Simulation summary

When Tl2LaCl5 (#62) is calculated with r²SCAN, the r2SCAN-calculated ε_inf is 3.92.

When Zn2SnGeAs4 (I-4) is calculated with r²SCAN, the r2SCAN-calculated ε_inf is 13.77.

When Rb2Pb2Ti2O7 (#164) is calculated with r²SCAN, the r2SCAN-calculated ε_inf is 3.62.

We ran r²SCAN on LiHg2InS4 (#82) and found that its r2SCAN-calculated ε_inf is 6.26.